When Mo replacing Ga in GaN (gallium mononitride) (charge +2, spin 1/2, about Cs symmetry, nucleus: Ga with 4 N at 1.91 to 2.02 Å, 3.25 Å from the atom with the most spin, mean of 2 alike) is calculated with DD-PBE0 on HSE06 geometries (remark: the isotropic part lacks core polarization), the ⁶⁹Ga isotropic hyperfine coupling is 63.1 MHz and the b(⁶⁹Ga) (axial hf term, A∥ = a + 2b) is 4.75 MHz.
We ran transition-state theory on PBEsol with r2SCAN+rVV10's prefactor on Al/Ta(110) (single adatom, 1.5% biaxial tensile strain) (remark: not checked against measurements) and found that its hopping rate per path in the easiest direction at 25 °C is 120000 s⁻¹, its hopping rate per path in the easiest direction at 100 °C is 4.1e+06 s⁻¹, its hopping rate per path in the easiest direction at 250 °C is 2.3e+08 s⁻¹ and its hopping rate per path in the easiest direction at 400 °C is 2.2e+09 s⁻¹.
When Rh replacing Ce in ceria (cerium(IV) oxide) (Fm-3m) is calculated with hybrid DFT (HSE06) (remark: less sure for a partly filled d or f shell; r2SCAN misplaces the host's 4f levels; the host's gap may be too narrow), the (6+/5+) charge transition level above the VBM is 0.79 eV, the (6+/5+) charge transition level below the CBM is 2.84 eV, the (5+/4+) charge transition level above the VBM is 1.04 eV, the (5+/4+) charge transition level below the CBM is 2.59 eV, the (4+/0) charge transition level above the VBM is 1.67 eV and the (4+/0) charge transition level below the CBM is 1.96 eV.
When the Al–Y complex (Al_Zr–Y_Hf) in ordered Hf0.5Zr0.5O2 (Pc) (polar orthorhombic phase, Hf and Zr in alternate (001) planes, charge -1, spin 1/2, about C1 symmetry, nucleus: Zr with 7 O at 2.03 to 2.31 Å, 4.67 Å from the atom with the most spin) is calculated with DD-PBE0 on HSE06 geometries (remark: this charge is never the stable one; the isotropic part lacks core polarization), the axial hyperfine parameter b of ⁹¹Zr (defined by A∥ = a + 2b) is -0.85 MHz.
We ran DFT (LDA) on zinc blende ZnO with Ga on 8.33% of the cation sites and compensating vacancies on 4.17% of the cation sites (stress-free, one quasi-random Zn42Ga4O48 cell) and found that its a is 4.488 angstrom.
We ran optB86b-vdW on r2SCAN geometries on Ga migration by the vacancy mechanism in ScAl (Pm-3m) (on Al's site, paired with a vacancy of Al) (remark: not checked against measurements) and found that its solute–vacancy binding enthalpy at 0 K (positive when the pair is bound) is 0.08 eV.
When the N–Zn complex (N_As–Zn_Ga) in GaAs (gallium monoarsenide) (charge -1, atom: As with 3 Ga at 2.43 to 2.46 Å and 1 Zn at 2.51 Å, 2.5 Å from the defect) is calculated with r2SCAN ΔSCF (remark: such values missed their lab check; one k-point can split like atoms by about 0.3 eV), the As 3d core-level binding energy shift from the defect-free crystal is -0.53 eV, the As 3d BE shift due to initial-state effects, relative to the perfect lattice is -0.54 eV and the final-state term of the As 3d CLS (referenced to the defect-free bulk) is 0.01 eV.
When Cl replacing As in cubic boron monoarsenide (F-43m) (q = +2) is calculated with r2SCAN + T-matrix (remark: not checked against measurements; rough, as an atom is too loosely held to be harmonic), the lowest resonant phonon-scattering frequency, sharp or broad, from the scattering phase shifts is 1.0 THz.
We ran r2SCAN+rVV10 on polar orthorhombic (Pca21) ZrO2 with Sr on 6.25% of the cation sites and Nb on 12.5% of the cation sites (stress-free, one quasi-random Zr26Nb4Sr2O64 cell) and found that its Q_Bader(Nb), mean is 2.87 e, its Q_Bader(Zr), mean is 2.69 e, its Q_Bader(Sr), mean is 1.59 e and its Q_Bader(O), mean is -1.32 e.
When an O atom (neighbours Ga at 1.84 Å (which has 3 O), Ga at 1.88 Å (4 O), Ga at 1.93 Å (5 O); 2.86 Å from the defect) at an O vacancy holding one H (charge 0; as H on metal; the missing O was bonded to 2 Ga and 1 Zn; nearest metals Ga at 1.8 Å, Zn at 2.0 Å, Ga at 2.4 Å, Ga at 2.6 Å and Zn at 3.2 Å) in amorphous GaZnO_x (Ga/Zn = 2/1) is calculated with DFT (r2SCAN) (remark: not checked against measurements; a learned potential made the glass; it may ionize in a larger cell; this form is never the stable one in HSE06), the ¹⁷O isotropic hfcc is -43.0 MHz, the principal ¹⁷O hyperfine coupling constant of smallest magnitude is -33.5 MHz, the principal ¹⁷O HFCC (middle in magnitude) is -33.8 MHz and the largest-magnitude principal value of the ¹⁷O hyperfine tensor is -61.6 MHz.
When the elementary step CHCHN* + * → C2H2* + N* on Ni2Al3(10-11) with Al termination is calculated with optB88-vdW//rev-vdW-DF2 (remark: not checked against measurements), the ΔE_rxn (species adsorbed separately) is -1.18 eV.
We ran r2SCAN+rVV10 + harmonic transition-state theory on rescaled rev-vdW-DF2 geometries and vibrations on nitrogen diffusion from below toward the Mo(100) surface (from the preferred subsurface site in the top 2.15 Å to the preferred adsorption site, at 1.3 N atoms per nm²) (remark: the same calculation in rev-vdW-DF2 missed its lab check; run without spin, though it may be magnetic) and found that its decimal logarithm of the rate constant k in reciprocal seconds at 200 °C is -8.8, its decimal logarithm of the rate constant k in reciprocal seconds at 300 °C is -5.0 and its decimal logarithm of the rate constant k in reciprocal seconds at 400 °C is -2.3.
We ran DFT (PBEsol) on the band of the O-H stretch of hydrogen-bonded OH bonded to Si (one mode per cell) at the reacting site after the step O-H* + SiMe3(NMe2) → O-SiMe3* + HNMe2 on β-Si3N4(0001) functionalized with OH at 6.0/nm² and NH at 6.0/nm² (slab model with a cell area of 1.5 nm²) (remark: not checked against measurements; the product may have lower forms) and found that its surface-normal component of the infrared intensity per cell is 7.7 km/mol.
We ran DFT (PBEsol) on flat-held layered hexagonal AlN containing P substituents on 2.08% of anion sites (relaxed lattice, Al48PN47 simulation cell) (remark: not checked against measurements) and found that its total energy relative to the wurtzite structure is 209.3 meV per formula unit.
We ran r2SCAN ΔSCF on r2SCAN+rVV10 geometries on a C atom (in C5H2F5O2; bonded to 2 C and O; one of 2 alike) of reacted hexafluoroacetylacetone (enol) (split into C5H2F5O2 (on Ti) and F (on Ti)) on pristine TiN (100) facet (surface coverage 0.86 nm⁻²) (remark: not checked against measurements; other products may be lower) and found that its core-level C 1s binding-energy shift (relative to C bonded to O and 2 C in gaseous Hhfac, a mean over 2 such atoms, after adding the adsorbate-free surface's work function) is -4.60 eV, its initial-state part of the C 1s shift (relative to C bonded to O and 2 C in gaseous Hhfac, a mean over 2 such atoms, after adding the adsorbate-free surface's work function) is -2.49 eV and its final-state (screening) part of the C 1s shift (relative to C bonded to O and 2 C in gaseous Hhfac, a mean over 2 such atoms, after adding the adsorbate-free surface's work function) is -2.11 eV.
When near-interfacial aluminum vacancy in the Al2O3/Al0.25Ga0.75N(0001) system (0.8 Å deep in Al0.25Ga0.75N from interface 1, the Ga-polar (0001) face of Al0.25Ga0.75N in contact with Al2O3, coordinated by 3 N and 1 O) is calculated with hybrid DFT (HSE06) (remark: one site in one model; the defect moves or rebonds away from this site; includes a wider rearrangement of the stack; not converged with the cell's size; this method missed its lab check), the thermodynamic charge-state transition energy (+4/+3) from the valence band top of Al0.25Ga0.75N is 0.27 eV, the (+4/+3) charge transition level below the CBM of Al0.25Ga0.75N is 3.45 eV, the Et − Ev (+4/+3), a-Al2O3 is 0.49 eV, the (+4/+3) charge transition level below the CBM of amorphous Al2O3 is 4.94 eV, the thermodynamic charge-state transition energy (+3/+2) from the valence band top of Al0.25Ga0.75N is 1.45 eV and the (+3/+2) charge transition level below the CBM of Al0.25Ga0.75N is 2.26 eV.
We ran DFT (r2SCAN) on a free-standing 0.22 nm thick (110) film of Os2Al3 (I4/mmm) (1 atomic layer, 300 K, current along [1-10]) (remark: not checked against measurements; magnetic here, unlike the bulk, perhaps spuriously) and found that its ballistic conductance per unit width for a Fermi level shift of -0.2 eV is 3.28 G₀/nm, its ballistic conductance per unit width for a Fermi level shift of -0.1 eV is 3.39 G₀/nm, its ballistic conductance per unit width for a Fermi level shift of +0.1 eV is 3.08 G₀/nm and its ballistic conductance per unit width for a Fermi level shift of +0.2 eV is 2.77 G₀/nm.
We ran DFT (r2SCAN) on an Al dangling bond (backed by three N) with added O near the interface of Si3N4 on the polar faces of Al0.25Ga0.75N (0.7 Å into the Al0.25Ga0.75N from interface 1, the metal face, (0001), of Al0.25Ga0.75N against Si3N4) (remark: one site in one model; the site was built around H, so may be tight; a lower structure may be missing; the passivant also bonds to other atoms; the defect moves or rebonds away from this site; not checked against measurements) and found that its detachment energy of oxygen as a free atom, with the charge state staying at -1 is 11.07 eV, its binding energy of O in the p-type limit (EF at the Al0.25Ga0.75N VBM, free-atom reference, positive if bound) is 5.14 eV, its binding energy with respect to free atomic oxygen for a mid-gap Fermi level in Al0.25Ga0.75N (positive means favourable) is 8.04 eV and its binding energy relative to an isolated O atom with the Fermi level at the conduction band minimum of Al0.25Ga0.75N (positive = bound) is 10.56 eV.
We ran DFT (PBEsol) on the band of the O-H stretch of hydrogen-bonded OH bonded to two Al (the lower in wavenumber of 2 such; one mode per cell) at the reacting site before the step O-SiMe3* + Al2Me6 → O-Al2Me5* + SiMe4 (earlier: SiMe3(NMe2) binds at O-H and loses NMe2 as HNMe2) on (0001)-oriented α-Al2O3 with a hydroxylated surface (15.3 bridging OH sites/nm²) (slab model with a cell area of 1.4 nm²) and found that its bond length averaged over the stretching bonds is 0.987 angstrom.
We ran r2SCAN molecular dynamics on the recoil ejection of H from the surface of Si(110) with an on-top H monolayer (one per top Si) plus an additional 0.8 HF per nm² (T = 0 K, cell area A = 1.25 nm², E_recoil = 4.007 eV, outward and ⊥ surface, H bound to 1 surface Si, height −1.14 Å relative to the topmost atom, single trajectory) and found that its E⊥(H) at t = 1.98 fs is 3.51 eV, its E⊥(H) at t = 4.24 fs is 2.19 eV, its E⊥(H) at t = 7.33 fs is 0.84 eV, its E⊥(H) at t = 12.41 fs is 0.31 eV, its E⊥(H) at t = 20.51 fs is 0.15 eV and its E⊥(H) at t = 31.01 fs is 0.08 eV.
We ran HSE06 on r2SCAN geometries on an O atom (bonded to 3 In at 2.11 Å) in amorphous In-Ga-Zn oxide (In:Ga:Zn = 4:1:1) (defect-free, quenched sample 5) (remark: such values missed their lab check; a learned potential made the glass) and found that its nuclear quadrupole coupling constant C_Q of ¹⁷O is 3.70 MHz.
We ran binary-encounter-Bethe (BEB) theory on Hartree-Fock orbitals with an ωB97M-V threshold on gaseous Zr(OMe)4(OH2) (name: aquatetramethoxozirconium) (remark: not checked against measurements) and found that its total electron ionization cross section at 10 eV is 0.124 Å², its total electron ionization cross section at 12 eV is 0.802 Å² and its total electron ionization cross section at 15 eV is 2.66 Å².
When Mn replacing In in cubic indium sesquioxide (C2 In site, charge state +1, 3 unpaired electrons, phonon scattering by free carriers neglected, 1e20 cm⁻³ defects) is calculated with PBEsol (partly with r2SCAN force constants) + T-matrix and Boltzmann transport (remark: the same calculation in r2SCAN missed its lab check on dopants that give free carriers; the defect's scattering is probably a little low; leaves out scattering by the defect's spin or reorientation), the relative decrease in lattice thermal conductivity κL at room temperature is 7.7 % and the added lattice thermal resistivity Δ(1/κL) at room temperature is 6.5 m K/kW.
We ran r2SCAN+rVV10 on a neutral S atom on C's site in diamond(110) covered with H (1.07 nm² simulation cell) (remark: a carrier lies partly on the slab's underside; its electronic state is in doubt; the reference's carrier lies at the surface, so it depends on that one's depth) and found that its Bader atomic charge of S in layer 3 is 0.52 e, its net atomic charge of S from Bader analysis, fourth atomic layer is 0.55 e and its q_Bader(S), fifth atomic layer is 0.54 e.